Q: What does HSE06+SOC give for free holes in monoclinic Sr₂ZnPN (P2₁/m)?
A: The Seebeck coefficient (1e+18 cm⁻³ doping, 300 K) is 464 uV/K, the Seebeck coefficient (1e+19 cm⁻³ doping, 300 K) is 271 uV/K, the Seebeck coefficient (1e+20 cm⁻³ doping, 300 K) is 112 uV/K and the Seebeck coefficient (1e+21 cm⁻³ doping, 300 K) is 15 uV/K.